Q: What does DFT (r2SCAN) give for interstitial Zn at the core of the pure-edge Lomer dislocation with Ga core atoms in GaAs (No. 216) (Burgers vector 1/2⟨110⟩, line along ⟨110⟩, glide plane (001), core structure: 5/7 ring, one defect per 16.0 Å of line) (remark: the crystal between the cell's cores is strongly sheared)?
A: The nearest-neighbor distance of Zn at the dislocation core, charge state +2 is 2.50 Å, the net atomic charge of Zn at the dislocation core from Löwdin population analysis, charge state +2 is 1.16 e, the core-centre distance of the minimum-energy site, charge +2 is 0.5 Å and the excess Voronoi volume of its most stable site in the clean dislocation core, for charge state +2 is 8.5 %.